| Crystal | Symmetry | Case | Method | Remark | Result | lab value |
|---|---|---|---|---|---|---|
| W$_{3}$O$_{8}$ | No. 13 | Ta-on-W substitution (site 1 of 2), 1 in every 12 substituted | r2SCAN | - | lattice parameter a 5.006 Å; length of lattice vector b 5.771 Å; lattice parameter c 10.52 Å; avg. dopant–NN distance (6 neighbors) 1.995 Å; change in cell volume per atom 0.086 % | - |
| (010)-oriented Sr$_{2}$LuNbO$_{6}$ surface | No. 14 | 11.6 Å thick | SOGGA | - | electron affinity 2.5 eV | - |
| (110)-oriented LaPt$_{2}$SnP surface | No. 129 | 4.5 Å thick | HSE06 | doubtful | average DOS within approximately ±0.2 eV of the Fermi level 0.477 states/eV per atom | - |
| (11$\bar{2}$0)-oriented Mg$_{2}$Cd$_{3}$SSe$_{4}$ surface | No. 160 | 8.4 Å thick | HSE06 | - | average distance from each atom to its closest neighbor 2.527 Å; film thickness measured between the outermost atomic centers 6.970 Å; shortest interatomic distance 2.385 Å | - |
| Sr$_{2}$SeBr$_{2}$ | No. 166 | - | rVV10 | - | bulk modulus B$_{0}$ 22 GPa | - |
| NbMn$_{2}$S$_{6}$ | No. 12 | sheet, number of layers: 1 | LDA | - | net magnetization 0.6 μB per atom | - |
| Sb3Se4 | R-3m | neutral Sb vacancy (site 1 of 2), 49-atom cell, Se-rich | TM | doubtful: it includes the strain energy of another functional's geometry | formation energy E$_{f}$ -1.6 eV | - |
| (110)-oriented Ti$_{3}$AlO surface | No. 63 | 8.7 Å thick | HSEsol | - | work function 3.5 eV | - |
| TaFeAs | No. 62 | Sc-on-Ta substitution, 1 in every 8 substituted | N12 | - | average DOS within approximately ±0.4 eV of the Fermi level 0.640 states/eV per atom | - |
| CaYSe$_{2}$ | No. 123 | S-on-Se substitution (next to 4 Ca and 2 Y), S doping level: 25% | LDA | - | average DOS within approximately ±0.4 eV of the Fermi level 0.305 states/eV per atom | - |
| Ag$_{2}$Ga$_{2}$Se$_{3}$Te | No. 5 | - | r2SCAN | - | calculated largest gap near E$_{F}$ 0.806 eV; calculated energy gap between occupied and unoccupied states 0.806 eV | - |
| Sc$_{2}$CoSnO$_{6}$ | No. 146 | S-on-O substitution (site 1 of 2), 1 in every 24 substituted | r2SCAN | - | lattice parameter a 5.363 Å; lattice parameter c 14.42 Å; avg. dopant–NN distance (4 neighbors) 2.380 Å; change in cell volume per atom 3.146 % | - |
| (100)-oriented In$_{3}$Ga$_{2}$As$_{2}$Sb$_{3}$ surface | No. 119 | 6.6 Å thick | HISS | doubtful: it includes the strain energy of another functional's geometry | specific surface energy 0.6 J/m² | - |
| Mg2Ni3B | R-3m | - | r2SCAN | - | average DOS within approximately ±0.4 eV of the Fermi level 0.445 states/eV per atom | - |
| BaNbP$_{2}$O$_{8}$ | No. 164 | - | BEEF-vdW | - | average DOS within approximately ±0.4 eV of the Fermi level 0.391 states/eV per atom | - |
| Cs2UI2Br4 | I4/mmm | - | rMS-RPBEl | doubtful: it includes the strain energy of another functional's geometry | E$_{f}$ -1.4 eV per atom | - |
| Na$_{16}$Ba$_{6}$N | No. 229 | neutral Ba vacancy, calculated in a cell of 46 atoms | r2SCAN | - | average DOS within approximately ±0.4 eV of the Fermi level 0.701 states/eV per atom | - |
| Ti$_{2}$TaMo$_{6}$ | No. 12 | - | PBEsol | - | volume 16 A^3/atom | - |
| PdSi7O16 | P1 | middle pair | r2SCAN+D3(BJ)-ATM | doubtful: it includes the strain energy of another functional's geometry | E(pair) − E(isolated defects) 0.093 eV | - |
| FeSeO4 | Pmn21 | N substituting for O (site 1 of 3), 3.12% N | r2SCAN | not the ground state | lattice parameter a 6.032 Å; length of lattice vector b 4.965 Å; lattice parameter c 4.781 Å; mean shortest interatomic distance from the doping site 1.640 Å; change in cell volume per atom -0.459 % | - |
| Pd$_{2}$P | No. 157 | neutral Pd vacancy (4-fold site), calculated in a cell of 27 atoms | HSE06 | - | average DOS within approximately ±0.4 eV of the Fermi level 0.408 states/eV per atom | - |
| A15 Cr$_{3}$Si | - | Pd-on-Si substitution, 1 in every 8 substituted | HSE06 | - | average DOS within approximately ±0.4 eV of the Fermi level 0.481 states/eV per atom | - |
| BaRuZnP | No. 129 | - | r2SCAN+SOC | doubtful: it includes the strain energy of another functional's geometry | E$_{f}$ -0.7 eV per atom | - |
| Sr$_{2}$Rh$_{5}$Ge$_{4}$ | No. 69 | Sb-on-Ge substitution, 1 in every 12 substituted | PBEsol | - | average DOS within approximately ±0.4 eV of the Fermi level 0.380 states/eV per atom | - |
| SrTiO$_{3}$ | No. 160 | - | rigid-ion Morse (force field) | doubtful | polycrystalline longitudinal sound velocity 7.677 km s⁻¹; transverse acoustic velocity v$_{T}$ in polycrystalline form 4.370 km s⁻¹; Debye temperature Θ$_{D}$ from the average sound velocity 630.4 K | SrTiO3 (Pm-3m): Debye temperature = 490 K; SrTiO3 (perovskite, Pm-3m): longitudinal speed of sound = 8.03 km/s (isotropic aggregate), transverse speed of sound = 4.778 km/s (298 K, Hill average of single-crystal elastic constants, ultrasonic pulse) |
| BaMg3 | Fm-3m | (110) surface, 11.0 Å film | N12-SX | - | average DOS within approximately ±0.2 eV of the Fermi level 0.582 states/eV per atom | - |
| InGaTe$_{2}$ | - | sheet | r2SCAN+D3(BJ) | doubtful | electron affinity 3.9 eV | - |
| (11$\bar{2}$0)-oriented PtAg$_{2}$Cu$_{3}$ surface | No. 160 | 6.8 Å thick | HSE06 | - | calculated bandgap energy 0.0 eV | - |
| WNi2Si3 | Pmc21 | - | PBEsol | - | E$_{f}$ -0.5 eV per atom | - |
| Ba2ZnSn | Fm-3m | Ca substituting for Ba, 1 in 16 | r2SCAN | - | energy of substitution 0.1 eV | - |
| (001)-oriented CeAgSi$_{2}$ surface | No. 63 | 8.3 Å thick | HSE06 | doubtful | work function 3.8 eV | - |
| purple gold (AuAl$_{2}$) | - | Ni-on-Al substitution, 1 in every 16 substituted | rSCAN | - | average DOS within approximately ±0.4 eV of the Fermi level 0.363 states/eV per atom | - |